Formula	Case	Method	Remark	lg(k_fwd/s⁻¹) at 200 °C	lg(k_fwd/s⁻¹) at 300 °C	lg(k_fwd/s⁻¹) at 400 °C
reaction SiH3CH3* → CH3* + SiH3* on Si-terminated NbSi2(10-12) whose surface already holds 3.9 N(CH3)2 per nm²	slab cell with a surface area of 1.53 nm²	harmonic transition-state theory on optB88-vdW//rev-vdW-DF2	the same calculation in rev-vdW-DF2 missed its lab check on clean surfaces' barriers; an adsorbed state may be short-lived; the surface itself rearranges; the layer rearranges into a higher form than its reference, and a lower one may exist	-14.5	-10.3	-7.3